First-principles data

Within r²SCAN, SnIn2Au4 (R-3m) is found to have a ρλ along the worst axis of 13.9 ×10⁻¹⁶ Ω m².
Within r²SCAN, Zr3Rh2CuAl3 (P-62m) is found to have a ρλ along the worst axis of 62.2 ×10⁻¹⁶ Ω m².
YSr3Te4 (Cmmm) was studied in r²SCAN+rVV10, where its ρλ along the worst axis equals 40.7 ×10⁻¹⁶ Ω m².
Within r²SCAN, Pd9Sc2La (P4/mmm) is found to have a ρλ along the worst axis of 22.9 ×10⁻¹⁶ Ω m².
LaAgAl4Ge2 (R-3m) was studied in r²SCAN, where its ρλ along the worst axis equals 99.6 ×10⁻¹⁶ Ω m².
Zn5Rh2Ca5 (C2/m) was studied in r²SCAN, where its ρλ along the worst axis equals 32.5 ×10⁻¹⁶ Ω m².
La2Pt5B (I4mm) was studied in r²SCAN, where its ρλ along the worst axis equals 59.0 ×10⁻¹⁶ Ω m².
NiCo14Cr (P4/mmm) was studied in r²SCAN, where its ρλ along the worst axis equals 10.3 ×10⁻¹⁶ Ω m² and its charge-current spin polarization P_j equals 0.0 %.
Within r²SCAN, MoTi2Si (P4/mmm) is found to have a ρλ along the worst axis of 19.4 ×10⁻¹⁶ Ω m².
Within r²SCAN, LaAu2ZnAl2 (P-3m1) is found to have a ρλ along the worst axis of 20.2 ×10⁻¹⁶ Ω m².
Within r²SCAN, La4Y3 (Immm) is found to have a ρλ along the worst axis of 40.6 ×10⁻¹⁶ Ω m².
Within r²SCAN, Zn2CuZr (Cmcm) is found to have a ρλ along the worst axis of 17.7 ×10⁻¹⁶ Ω m².